First-principles data

formula & case & theory & remark & Zn 1s binding energy shift without final-state effects, relative to the Zn average in the defect-free film [eV] & initial-state chemical shift of the Zn 1s XPS binding energy from the same atom's defect-free value [eV] \\
\hline
low-density a-InGaZnO4 (ρ = 5.53 g/cm³) & Zn atom (bonded to 4 O; 3.53 Å from the defect) at an O vacancy (charge +2; the missing O was bonded to 1 In, 1 Ga and 1 Zn; nearest metals Zn at 2.4 Å, In at 2.5 Å, Ga at 2.7 Å, Zn at 3.0 Å and In at 3.2 Å) & r2SCAN & not checked against measurements; a learned potential made the glass; without the cell's charged background, about 0.2 eV higher per unit of positive charge; with the core hole its sign may differ & 0.06 & -0.07 \\